Computed values

Calculations on a sheet of InGa5Se4S2 with GGA-PBEsol yield an average nearest-neighbor distance of 2.425 Å, a thickness t measured between outermost atomic centres of 5.108 Å, a unit-cell edge length a of 3.733 Å, a b lattice parameter of 19.41 Å, an avg. distance from In to its 4 NNs of 2.576 Å and an avg. distance from Ga to its 4 NNs of 2.446 Å.

With PBEsol+D3(BJ), we obtain for ordered CdSe0.75S0.25 in P-43m a mean atomic volume of 26.3 A^3/atom.